Within MACE-MPA-0 (machine-learned potential), the (110) RuCuAl2 surface (Fm-3m) (4.2 Å film) is found to have a surface energy of 1.45 J/m2.